Computed values

CH₃CH₂OH* → CH₂CH₂OH* + H* on Cp-precovered Mo(110) (2.3 Cp/nm²), 1.75 nm² cell | harmonic transition-state theory on r2SCAN+rVV10//rev-vdW-DF2 (remark: the same calculation in rev-vdW-DF2 missed its lab check on clean surfaces' barriers) | log10 of the forward rate coefficient in s⁻¹ at 200 °C: 4.7 | log10 of the forward rate coefficient in s⁻¹ at 300 °C: 6.0 | log10 of the forward rate coefficient in s⁻¹ at 400 °C: 6.9 | common logarithm of the rate constant of the back reaction in s⁻¹ per site, at 300 °C and unit coverages: 1.4
reaction Ru(dmpd)2* → Ru(dmpd)* + dmpd* on Ru(0001) precovered with 5.0 H per nm², 1.59 nm² cell, dmpd: 2,4-dimethylpentadienyl | harmonic transition-state theory on optB88-vdW//rev-vdW-DF2 (remark: the same calculation in rev-vdW-DF2 missed its lab check on clean surfaces' barriers; the barrier may be far too high, as the path may not begin at the reactant's lowest pose; the search may have missed a lower arrangement of the layer; DFT didn't follow the whole path; the saddle is mainly another motion than the bond's breaking; may be too fast, as any rise to the separated fragments isn't counted) | log10 of the forward rate coefficient in s⁻¹ at 200 °C: 4.1 | log10 of the forward rate coefficient in s⁻¹ at 300 °C: 5.6 | log10 of the forward rate coefficient in s⁻¹ at 400 °C: 6.7
SiH₃N(CH₃)₂* → N(CH₃)₂* + SiH₃* on Si/Ti-terminated Ti₅Si₃(0001) | harmonic transition-state theory on optB88-vdW//rev-vdW-DF2 (remark: the same calculation in rev-vdW-DF2 missed its lab check on barriers; the program warned about an electronic state; it probably has a faster way to split) | log10 of the forward rate coefficient in s⁻¹ at 200 °C: 7.2 | log10 of the forward rate coefficient in s⁻¹ at 300 °C: 8.2 | log10 of the forward rate coefficient in s⁻¹ at 400 °C: 9.0 | common logarithm of the rate constant of the back reaction in s⁻¹ per site, at 300 °C and unit coverages: 4.1 | common logarithm of the reaction probability per molecule striking the surface from the gas at 300 °C: 0.0
the reaction SiH3CH3* → CH3* + SiH3* on Si-terminated MnP-type RhSi(011) (axes b < a < c) precovered with 8.8 CH3 per nm², 1.58 nm² cell | harmonic transition-state theory on r2SCAN+rVV10//rev-vdW-DF2 (remark: the same calculation in rev-vdW-DF2 missed its lab check on clean surfaces' barriers; the layer rearranges into a lower form than its reference; the layer has a lower arrangement that the search missed; counts from the reactant's rearranged layer; the top may be too high, as its layer is in a higher form than the reactant's; the search may have missed a lower arrangement of the layer; only an estimate, as no saddle converged) | log10 of the forward rate coefficient in s⁻¹ at 200 °C: -26.2 | log10 of the forward rate coefficient in s⁻¹ at 300 °C: -19.7 | log10 of the forward rate coefficient in s⁻¹ at 400 °C: -15.1
surface reaction MoF₆* + SiCl₃* → MoF₅* + SiCl₃F* on an Mo/Si-terminated (110) slab of tetragonal MoSi₂ | harmonic transition-state theory on rev-vdW-DF2 (remark: this method missed its lab check on barriers; DFT didn't follow the whole path) | common logarithm of the rate constant of the forward reaction in s⁻¹ per site, at 200 °C and unit coverages: 6.4 | common logarithm of the rate constant of the forward reaction in s⁻¹ per site, at 300 °C and unit coverages: 7.5 | common logarithm of the rate constant of the forward reaction in s⁻¹ per site, at 400 °C and unit coverages: 8.3 | common logarithm of the rate constant of the back reaction in s⁻¹ per site, at 300 °C and unit coverages: -10.4
SiHCl₃* dissociation into SiHCl₂* and Cl* on the Si-terminated (112) surface of tetragonal WSi₂ with 6.4 preadsorbed Br atoms per nm², 1.24 nm² cell | harmonic transition-state theory on rev-vdW-DF2 (remark: this method missed its lab check on clean surfaces' barriers; the surface itself rearranges; the layer has a lower arrangement that the search missed; the barrier may be too high, as the path starts above the reactants' lowest state; the layer rearranges into a higher form than its reference, and a lower one may exist) | log10 of the forward rate coefficient in s⁻¹ at 200 °C: -9.5 | log10 of the forward rate coefficient in s⁻¹ at 300 °C: -5.8 | log10 of the forward rate coefficient in s⁻¹ at 400 °C: -3.2
the reaction Ir(EtCp)* + H* → Ir* + EtCpH* on Ir(211), EtCpH: 1-ethylcyclopentadiene | harmonic transition-state theory on r2SCAN+rVV10//rev-vdW-DF2 (remark: the same calculation in rev-vdW-DF2 missed its lab check on barriers; an adsorbate's ring lies on the surface, and has nearly left its metal; the saddle is only one stage's, and another may be higher; DFT didn't follow the whole path) | common logarithm of the rate constant of the forward reaction in s⁻¹ per site, at 200 °C and unit coverages: -3.6 | common logarithm of the rate constant of the forward reaction in s⁻¹ per site, at 300 °C and unit coverages: -0.6 | common logarithm of the rate constant of the forward reaction in s⁻¹ per site, at 400 °C and unit coverages: 1.5
surface reaction Co(CH₂CHCH₂)(CO)₃(ads) → Co(CH₂CHCH)(CO)₃(ads) + H(ads) on Co/Si-terminated CoSi(100) initially covered with N(CH₃)₂ at 2.6 per nm², 1.56 nm² cell | harmonic transition-state theory on optB88-vdW//rev-vdW-DF2 (remark: the same calculation in rev-vdW-DF2 missed its lab check on clean surfaces' barriers; an adsorbed state may be short-lived; may be too fast, as any rise to the separated fragments isn't counted) | log10 of the forward rate coefficient in s⁻¹ at 200 °C: 10.3 | log10 of the forward rate coefficient in s⁻¹ at 300 °C: 10.9 | log10 of the forward rate coefficient in s⁻¹ at 400 °C: 11.3
reaction Al(acac)I* → AlI* + acac* on Al-terminated NiAl(100), acac: acetylacetonate | harmonic transition-state theory on rev-vdW-DF2 (remark: this method missed its lab check on barriers) | log10 of the forward rate coefficient in s⁻¹ at 200 °C: 4.1 | log10 of the forward rate coefficient in s⁻¹ at 300 °C: 5.8 | log10 of the forward rate coefficient in s⁻¹ at 400 °C: 7.0 | common logarithm of the rate constant of the back reaction in s⁻¹ per site, at 300 °C and unit coverages: 5.6
reaction Co(Me-amd)2* + O* → Co(Me-amd)* + CH3NC(CH3)(O)NCH3* on Co(0001), Me-amd: N,N'-dimethylacetamidinate | harmonic transition-state theory on optB88-vdW//rev-vdW-DF2 (remark: the same calculation in rev-vdW-DF2 missed its lab check on barriers; the saddle has no imaginary mode on a rigid slab; the barrier may be too low, as DFT didn't follow the whole path; DFT didn't follow the whole path) | common logarithm of the rate constant of the forward reaction in s⁻¹ per site, at 200 °C and unit coverages: -9.4 | common logarithm of the rate constant of the forward reaction in s⁻¹ per site, at 300 °C and unit coverages: -5.3 | common logarithm of the rate constant of the forward reaction in s⁻¹ per site, at 400 °C and unit coverages: -2.5 | common logarithm of the rate constant of the back reaction in s⁻¹ per site, at 300 °C and unit coverages: 6.4
reaction Co(tmeda)Cl2* → Co(tmeda)Cl* + Cl* on Co/Si-terminated CoSi2(110), tmeda: tetramethylethylenediamine | harmonic transition-state theory on r2SCAN+rVV10//rev-vdW-DF2 (remark: the same calculation in rev-vdW-DF2 missed its lab check on barriers) | log10 of the forward rate coefficient in s⁻¹ at 200 °C: 13.0 | log10 of the forward rate coefficient in s⁻¹ at 300 °C: 13.1 | log10 of the forward rate coefficient in s⁻¹ at 400 °C: 13.1 | common logarithm of the rate constant of the back reaction in s⁻¹ per site, at 300 °C and unit coverages: 6.9 | common logarithm of the reaction probability per molecule striking the surface from the gas at 300 °C: 0.0
the reaction AlI* → Al* + I* on Al/Cu-terminated η2-CuAl(001) (axes b < c < a) | harmonic transition-state theory on r2SCAN+rVV10//rev-vdW-DF2 (remark: the same calculation in rev-vdW-DF2 missed its lab check on barriers) | log10 of the forward rate coefficient in s⁻¹ at 200 °C: 9.6 | log10 of the forward rate coefficient in s⁻¹ at 300 °C: 10.0 | log10 of the forward rate coefficient in s⁻¹ at 400 °C: 10.4 | common logarithm of the rate constant of the back reaction in s⁻¹ per site, at 300 °C and unit coverages: 9.5 | common logarithm of the reaction probability per molecule striking the surface from the gas at 300 °C: 0.0
reaction AlCpI2* → AlI2* + (Cp)* on Al/Ir-terminated IrAl(110) | harmonic transition-state theory on r2SCAN+rVV10//rev-vdW-DF2 (remark: the same calculation in rev-vdW-DF2 missed its lab check on barriers; an adsorbate's ring lies on the surface, and has nearly left its metal; further bonds break past the saddle) | log10 of the forward rate coefficient in s⁻¹ at 200 °C: 4.1 | log10 of the forward rate coefficient in s⁻¹ at 300 °C: 5.7 | log10 of the forward rate coefficient in s⁻¹ at 400 °C: 6.9
*CH₂C(O)CHCO → *CHC(O)CHCO + *H over Rh(100) | harmonic transition-state theory on rev-vdW-DF2 (remark: this method missed its lab check on barriers) | log10 of the forward rate coefficient in s⁻¹ at 200 °C: 4.5 | log10 of the forward rate coefficient in s⁻¹ at 300 °C: 6.1 | log10 of the forward rate coefficient in s⁻¹ at 400 °C: 7.2 | common logarithm of the rate constant of the back reaction in s⁻¹ per site, at 300 °C and unit coverages: 7.6
reaction AlH3(N(CH3)3)* → AlH3* + N(CH3)3* on Al-terminated θ-CuAl2(001) precovered with 1.1 hfac per nm², 1.83 nm² cell, hfac: hexafluoroacetylacetonate | harmonic transition-state theory on optB88-vdW//rev-vdW-DF2 (remark: the same calculation in rev-vdW-DF2 missed its lab check on clean surfaces' barriers; the saddle has no imaginary mode on a rigid slab; may be too fast, as any rise to the separated fragments isn't counted) | log10 of the forward rate coefficient in s⁻¹ at 200 °C: 2.9 | log10 of the forward rate coefficient in s⁻¹ at 300 °C: 4.8 | log10 of the forward rate coefficient in s⁻¹ at 400 °C: 6.1 | log10 of the unblocked reaction probability per gas-surface encounter at 300 °C (no blocking by the layer): 0.0
the reaction Zr(C2H4)Cp2Cl* → ZrCp2Cl* + C2H4* on Al-terminated D023-ZrAl3(110) | harmonic transition-state theory on rev-vdW-DF2 (remark: this method missed its lab check on barriers; a lower path, on which other bonds change too, may exist; the barrier may be far too high, as the path may not begin at the reactant's lowest pose) | log10 of the forward rate coefficient in s⁻¹ at 200 °C: 6.1 | log10 of the forward rate coefficient in s⁻¹ at 300 °C: 7.2 | log10 of the forward rate coefficient in s⁻¹ at 400 °C: 7.9 | common logarithm of the rate constant of the back reaction in s⁻¹ per site, at 300 °C and unit coverages: 2.0